Calculated properties

At the optB86b-vdW level, Se_Br in Fr2LaAgBr6 [#225] (site fraction 1/18) shows a theoretical max. energy gap near EF of 2.798 eV and a theoretical occupied-unoccupied gap of 0.000 eV. According to vdW-DF-cx, a neutral Fe interstitial in ZnFePO5 [P-1] (32-atom cell) (remark: doubtful: the moment doesn't fit the electron count, so bands are partly filled on this k-mesh) has a theoretical max. energy gap near EF of 0.544 eV and a theoretical occupied-unoccupied gap of 0.000 eV.